First-principles data

formula & symmetry & functional & maximum spin moment within an atomic sphere [μB] \\
\hline
intermetallic Hf$_{2}$Zr$_{3}$Fe$_{2}$ & C2/m & r2SCAN & 1.31 \\